Computed values

r2SCAN predicts that Ti8Sn (space group I4/mmm, tetragonal) has a formation energy of -0.11 eV atom⁻¹.
r2SCAN predicts that Y2FePdC (space group P4/mmm) has an interband ε2 at 0.5 eV of 30, an interband ε2 at 0.75 eV of 26, an interband ε2 at 1 eV of 22, an interband ε2 at 1.25 eV of 18, an interband ε2 at 1.5 eV of 17 and an interband ε2 at 2 eV of 16.
r2SCAN gives Zr3InS (space group Cmcm, orthorhombic) a worst-axis ρ0λ of 30.6 ×10⁻¹⁶ Ω m².
r2SCAN predicts that Ca4InGa3 (space group Pmm2) has an average volume of calcium atoms by Bader partitioning of 16.1 Å³, an average volume of indium atoms by Bader partitioning of 40.7 Å³ and an average volume of gallium atoms by Bader partitioning of 36.6 Å³.
r²SCAN+rVV10 gives FrPbBiCl6 (space group P312, trigonal) an n-type DOS effective mass of 0.84 mₑ, an effective density of states for electrons at T = 300 K of 1.9e+19 per cm³, a gap to the next-higher conduction band of 0.59 eV, a hole mass of 23 mₑ, a hole DOS mass mdh of 19 mₑ and an effective DOS Nv (T = 300 K) of 2.1e+21 per cm³.
r2SCAN predicts that La13Mg3 (space group Amm2, orthorhombic) has an average La Bader charge of 0.15 e and an average Mg Bader charge of -0.65 e.
r2SCAN gives La6Ag2CN (space group P21/c) a Drude plasma frequency of 2.53 eV, a √⟨v_F²⟩ of 2.77 ×10⁵ m/s, a ρ0 × λ of 22.7 ×10⁻¹⁶ Ω m², a minimum plasma frequency of 2.16 eV, a maximum plasma frequency of 2.91 eV and a resistivity × MFP along the best axis of 18.3 ×10⁻¹⁶ Ω m².
r²SCAN+rVV10 gives As3Se4 (space group C2/m) a L* of 84, a CIELAB red-green coordinate a* of 0.00, a CIE b* of -4 and a CIELAB chroma C* of 4.